| formula | theory | remark | SD of the (+2/0) CTL over sites, with any downhill hop taken in both charge states [eV] |
|---|---|---|---|
| O-site vacancy in an amorphous InGaZnO4 model cooled at 270 K/ps | HSE06 (relaxed in HSE06) | a learned potential made the glass; not checked against measurements; the RPA puts such levels lower in energy; some of its traps are shallow in r2SCAN, and may ionise in a larger cell | 0.36 |